Simulation summary

Crystal  Case  Method  Remark  Result
amorphous InGaZnO4  O atom (bonded to 2 Ga and 2 Zn; 3.76 Å from the defect) at an O vacancy with one H 2.4 Å away (charge -1; as H on metal; the missing O was bonded to 3 In and 1 Ga; the metals nearest to the vacant site are Ga at 1.4 Å, In at 1.9 Å, In at 2.1 Å, In at 2.5 Å and Ga at 3.4 Å)  r2SCAN  such values missed their lab check; a learned potential made the glass; it may ionize in a larger cell; metals trap two of the electrons, and in HSE06 such forms are almost never as stable as charge +1; the sign means little, as η is near 1  C_Q(¹⁷O) 2.86 MHz; EFG tensor asymmetry 0.98
amorphous In-Ga-O with In:Ga = 1:1  O atom (bonded to 3 In and 1 Ga; 2.69 Å from the defect) at interstitial H (charge +1; as a hydroxyl; nearest metals Ga at 2.4 Å, In at 2.6 Å, In at 2.6 Å, In at 2.7 Å and In at 2.9 Å)  r2SCAN  such values missed their lab check; a learned potential made the glass  C_Q(¹⁷O) -3.30 MHz; EFG tensor asymmetry 0.84
amorphous In-Ga-O with In:Ga = 1:5  O atom (bonded to 1 In and 3 Ga; to 3 Ga without the defect; 2.76 Å from the defect) at interstitial H (charge -1; as a hydroxyl; nearest metals In at 2.5 Å, Ga at 2.6 Å, Ga at 2.6 Å, In at 3.0 Å and Ga at 3.2 Å)  r2SCAN  such values missed their lab check; a learned potential made the glass; metals trap two of the electrons, and in HSE06 such forms are almost never as stable as charge +1  C_Q(¹⁷O) -3.37 MHz; EFG tensor asymmetry 0.60
amorphous In-Ga-O with In:Ga = 2:1  O atom (bonded to 1 In and 2 Ga; 2.59 Å from the defect) at an O vacancy with one H 2.8 Å away (charge -1; as H on metal; the missing O was bonded to 2 In and 2 Ga; the metals nearest to the vacant site are In at 1.8 Å, Ga at 1.9 Å, In at 2.2 Å, Ga at 2.5 Å and Ga at 3.6 Å)  LAK on r2SCAN geometries  such values missed their lab check; a learned potential made the glass; metals trap two of the electrons, and in HSE06 such forms are almost never as stable as charge +1; includes a lasting rearrangement of the glass  C_Q(¹⁷O) 4.17 MHz